DFT results

Compound, Symmetry, Method, Remark, Effective mass of electrons [m₀]
trigonal F6GaNaSr, "P312, trigonal", DFT (PBEsol), -, 0.56
triclinic Al2Br2STe, "P-1, triclinic", rVV10, doubtful, 0.50
orthorhombic CaO6Sn2Sr, "Amm2, orthorhombic", DFT (PBEsol), -, 0.31
trigonal Au3RbTe2, "P-3m1, trigonal", DFT (PBEsol), doubtful: two programs disagree under PBEsol, 0.63
trigonal CdI6Pb2, "P-31m, trigonal", rev-vdW-DF2, doubtful, 0.62
orthorhombic AuRbS2, "Pmmm, orthorhombic", DFT (PBEsol), -, 0.32
tetragonal LaNbO6Sr2, "I4/m, tetragonal", DFT (PBEsol), -, 0.86
orthorhombic BaS4Tl2, "Cccm, orthorhombic", hybrid DFT (HSE06), doubtful, 0.31
rhombohedral Al4CdP4S, "R3m, rhombohedral", DFT (PBEsol), -, 0.35
monoclinic Al2Ge2O7, "C2/m, monoclinic", DFT (r2SCAN), -, 0.36
MgSnN2, I-42d, DFT (PBEsol), -, 0.13
tetragonal yttrium fluoroselenide (YSeF), "P4/nmm, tetragonal", DFT (r2SCAN), -, 0.40
tetragonal Cd2MgTe5Zn2, "I-4m2, tetragonal", DFT (r2SCAN), -, 0.12
InAl3P2Sb2, P-4m2, hybrid DFT (HSE06), -, 0.31
monoclinic O7Si2VZr, "C2, monoclinic", DFT (LDA), -, 1.78
Cd5SSe4, I-4, DFT (PBEsol), -, 0.06
AgMgCuSe2, P2/c, MS-B86bl, -, 0.30
CdZn3O4, Amm2, PBEsol+D3(BJ), -, 0.11
Zn2Cd3S3Se2, R3m, DFT (LDA), -, 0.09
orthorhombic Ge2S6Si, "Fdd2, orthorhombic", DFT (r2SCAN), -, 2.59
Mg2HgI4, R-3m, r2SCAN+rVV10, -, 0.45
monoclinic Pb2SSe, "C2/m, monoclinic", TASK, doubtful, 0.20
SnTiSi2O7, C2, DFT (r2SCAN), doubtful, 7.56
rhombohedral HgMg4S5, "R3m, rhombohedral", mTASK, -, 0.39
tetragonal GaI4Li2Na, "I4/mmm, tetragonal", DFT (r2SCAN), -, 0.27
tetragonal Li2O4PTl, "I-42m, tetragonal", DFT (r2SCAN), -, 0.72
CsRb2TaTe4, I-42m, r2SCAN+D3(BJ), -, 0.80
orthorhombic Bi6Cd4O13, "Amm2, orthorhombic", DFT (LDA), doubtful, 0.31
CaZn3W4O16, P2, LMBJ, -, 3.46
MgAl2Te4, I-4, DFT (r2SCAN), doubtful, 0.60
triclinic CdMgSe3Zn, "P1, triclinic", DFT (PBEsol), -, 0.12
rhombohedral AuRhSe2, "R-3m, rhombohedral", DFT (r2SCAN), -, 0.28